Cu2ZnSnS4 [I-42m], (001) surface, ending in half a plane of Cu over 2 S, from the bulk band edges | r²SCAN | E_vac − E_CBM: 4.52 eV
IrCo2O6 [P4_2/mnm], (001) face, CoO2-terminated, with IrO2 beneath, from the bulk band edges | r2SCAN+U | E_vac − E_CBM: 5.55 eV